First-principles data

At the DD-PBE0 level, interstitial F in non-crystalline In-Zn oxide of metal ratio In:Zn = 2:1 (site where it relaxes to a fluoride ion in charge state -1, F coordinated to two In atoms at 2.17 and 2.24 Å, EF at the CBM, relative to ½F2) (remark: a learned potential made the glass; not checked against measurements; one site in one model) shows an E_form, charge state -1 of -2.66 eV.
At the r2SCAN-D4//ωB97X-D3(BJ) level, the gas-phase dissociation Hf(iPr)(OMe)3 → Hf(OMe)3 + iPr (remark: not checked against measurements) shows a 0 K bond dissociation energy of 2.68 eV.